GGA-PBEsol run on BeZn4SSe4 [R3m] finished: atomic volume = 21 Å³ per atom
MS1 run on In2 N4 Sc1 Y1 [Pmm2], -2% uniaxial deformation along [001] finished: atomic volume = 13 Å³ per atom
r²SCAN run on As2 B3 Sb1 [I4̄m2], shear strain of +6.75% between the [001] and [110] directions (remark: without LO-TO splitting) finished: highest-frequency Γ mode without LO–TO splitting = 710 cm⁻¹
Stillinger-Weber (force field) run on ordered CdS₀.₂₅Se₀.₂₅Te₀.₅ [R3m], (0001) plane strained biaxially by +1%, remaining dimensions unchanged finished: E(ε) − E(0) = 2.131 meV/atom, direction-averaged in-plane stress σip (positive for tension) = 1.122 GPa
GGA-PBEsol run on ordered Si₁.₅Ge₁.₅N₄ [R3̄m] (remark: without LO-TO splitting) finished: highest-frequency Γ mode without LO–TO splitting = 880 cm⁻¹
HSEsol run on Ru2CuAl [P4/mmm] finished: density of states N(E) averaged over approximately EF ± 0.2 eV = 0.454 states/eV per atom
GGA-PBEsol run on C1 Hf3 N2 [Immm] finished: density of states N(E) averaged over approximately EF ± 0.2 eV = 0.257 states/eV per atom, VRH shear modulus G = 187.3 GPa, E_Hill = 456.9 GPa, orientationally averaged unscreened plasma frequency = 7.225 eV, direction-averaged ρλ = 9.255 10⁻¹⁶ Ω m², νH = 0.220
PET-OMat-S+D3(BJ) (machine-learned potential) run on chalcopyrite ZnSnP2 [I-42d], +2.4% biaxial strain in the (100) plane finished: atomic volume = 23 Å³ per atom
HSE run on B1 Co1 Pt1 Y2 [P4/mmm], +3% (110) biaxial strain finished: atomic volume = 19 Å³ per atom
r²SCAN run on Mg5 Sr1 [P6/mmm] finished: density of states N(E) averaged over approximately EF ± 0.2 eV = 0.540 states/eV per atom
rMGGAC run on K1 O2 Tl1 [P3̄m1] finished: calculated Eg (direct) = 1.757 eV
AFQMC run on Ca1 F1 H1 O1 [R3m] finished: cohesive energy (E_coh) = 4.771 eV/atom